First-principles data

compound  symmetry  case  functional  result
GaN  P6$_3$mc, #186  periodically ordered alloy containing 1 Ge_Ga per 8 Ga lattice sites, wurtzite phase, neutral Ga$_7$GeN$_8$ cell with P3m1 symmetry  RPBE  average lattice constant a (per host unit cell) 3.266 Å; average lattice parameter c referred to the host unit cell 5.339 Å
InP  F-43m  ordered alloy with Si on 1 of 8 P sites, neutral In8P7Si cell of symmetry F-43m  RPBE  average lattice constant a (per host unit cell) 6.038 Å
Mo  Im$\bar{3}$m, #229  periodically ordered alloy containing 1 Re_Mo per 16 Mo lattice sites, neutral Mo$_{15}$Re supercell, space group Pm-3m  RPBE  average lattice constant a (per host unit cell) 3.171 Å